* La2Ti2O5Se2 (C2/m): r2SCAN meta-GGA isochoric heat capacity (50 K) 47 J/(mol K), isochoric heat capacity (100 K) 119 J/(mol K), isochoric heat capacity (200 K) 198 J/(mol K), isochoric heat capacity (298 K) 231 J/(mol K), isochoric heat capacity (600 K) 262 J/(mol K), isochoric heat capacity (1000 K) 270 J/(mol K)
* BiBr2Cl (C2/m, #12): r²SCAN+rVV10 isochoric heat capacity (50 K) 55.2 J/(mol K), isochoric heat capacity (100 K) 80.8 J/(mol K), isochoric heat capacity (200 K) 94.0 J/(mol K), isochoric heat capacity (298 K) 97.2 J/(mol K), isochoric heat capacity (600 K) 99.2 J/(mol K), isochoric heat capacity (1000 K) 99.6 J/(mol K)